First-principles data

Formula	Symmetry	Case	Method	Result
cubic silver metavanadate (AgVO₃)	#227	-	r²SCAN+D3(BJ)	m_h* (harmonic average over directions) 0.778 m0
Ruddlesden-Popper ZrSr₂O₄	#139	under uniaxial strain of -1.6% in the [001] direction	WC	m_h* (harmonic average over directions) 1.450 m0; strain-induced change in total energy 2.675 meV/atom; uniaxial tensile stress (negative in compression) -3.477 GPa
β-silicon nitride	#176	-	PBE	m_h* (harmonic average over directions) 1.006 m0
rhombohedral Be₂KBO₃F₂	#155	+1.6% strain along [11-20], no Poisson relaxation	mBJ	m_h* (harmonic average over directions) 4.156 m0